First-principles data

Ba5SnI4 [I4/m, no. 87]
functional: r²SCAN+rVV10
reflectance (450 nm): 20 %
reflectance (550 nm): 20 %
reflectance (633 nm): 25 %
reflectance (650 nm): 26 %